DFT results

KAg$_2$SbSe$_4$ (I$\bar{4}$2m, No. 121), (100) slab, t$_{film}$ = 17.5 Å; MS1; EA: 4.19 eV